vdW-DF-cx gives MgRhCuSn(110) [#216] (d_slab = 8.9 Å) (remark: doubtful: it includes the strain energy of another functional's geometry) a surface energy σ of 1.26 J m-2.

DFT-HSE06 predicts that Mg2AgAlSe4(100) [#121] (d_slab = 8.9 Å) has a surface energy σ of 0.71 J m-2.

DFT-PBEsol gives Bi3SbSe6(010) [#11] (d_slab = 8.2 Å) a surface energy σ of 0.28 J m-2.

PET-OMat-S (machine-learned potential) gives MnPt2Cu6(100) [#12] (d_slab = 10.5 Å) (remark: not the ground state) a surface energy σ of 1.69 J m-2.

DFT-PBEsol gives the (110) surface of Sc3Ir2Ga4 [C2/m] (7.8 Å film) a surface energy σ of 1.73 J m-2.

DFT-PBEsol gives In3PAs2(100) [#44] (d_slab = 8.5 Å) a surface energy σ of 0.57 J m-2.

EAM (force field) predicts that Ag5Cu2(11-20) [#166] (d_slab = 4.2 Å) has a surface energy σ of 1.22 J m-2.

DFT-HSE06 predicts that Tl2Pb2Se3(110) [#12] (d_slab = 12.4 Å) has a surface energy σ of 0.21 J m-2.

DFT-PBEsol predicts that SrTcO3(001) [#12] (d_slab = 8.2 Å) has a surface energy σ of 1.07 J m-2.

MS-PBEl gives Zr2O(11-20) [#164] (d_slab = 6.5 Å) (remark: doubtful: it includes the strain energy of another functional's geometry) a surface energy σ of 1.82 J m-2.

HISS gives Ge5Si3C2(010) [#44] (d_slab = 3.6 Å) (remark: doubtful: it includes the strain energy of another functional's geometry) a surface energy σ of 0.99 J m-2.

r²SCAN+rVV10 predicts that Co2AgSn4(10-11) [#166] (d_slab = 10.7 Å) (remark: doubtful: it includes the strain energy of another functional's geometry) has a surface energy σ of 1.18 J m-2.

DFT-HSE06 gives Mg2PtAg3O6(010) [#12] (d_slab = 13.8 Å) (remark: doubtful: it includes the strain energy of another functional's geometry) a surface energy σ of 0.84 J m-2.

DFT-r2SCAN predicts that Au7Ag5(010) [#12] (d_slab = 8.6 Å) has a surface energy σ of 1.12 J m-2.

EAM (force field) predicts that Co3PdNi(010) [#63] (d_slab = 11.2 Å) has a surface energy σ of 1.99 J m-2.

PET-OMat-S (machine-learned potential) predicts that Ir4CoAl5(110) [#123] (d_slab = 8.4 Å) has a surface energy σ of 1.92 J m-2.

DFT-HSE06 predicts that the (101) surface of PdNi4 [I4/mmm] (10.1 Å film) (remark: doubtful: it includes the strain energy of another functional's geometry) has a surface energy σ of 1.25 J m-2.

MS-PBEl predicts that CsCl-type NpAs(110) (d_slab = 7.3 Å) (remark: doubtful: it includes the strain energy of another functional's geometry) has a surface energy σ of 0.94 J m-2.

DFT-PBEsol gives KLi2F3(100) [#139] (d_slab = 3.8 Å) a surface energy σ of 0.41 J m-2.

SevenNet-l3i5 (machine-learned potential) gives the (110) surface of Ti2RuNiSb2 [I-42d] (6.3 Å film) a surface energy σ of 1.24 J m-2.

EAM (force field) gives Au4Al(001) [#198] (d_slab = 13.8 Å) a surface energy σ of 0.98 J m-2.

DFT-PBEsol predicts that the (10-10) surface of BaPdAg2Ga4 [R-3m] (3.8 Å film) has a surface energy σ of 0.93 J m-2.

DFT-r2SCAN predicts that La2FeAlO6(100) [#87] (d_slab = 8.1 Å) (remark: not the ground state) has a surface energy σ of 1.20 J m-2.

DFT-HSE06 gives the (101) surface of Fe2PtPdNi2 [P4/mmm] (10.2 Å film) (remark: doubtful: it includes the strain energy of another functional's geometry) a surface energy σ of 1.73 J m-2.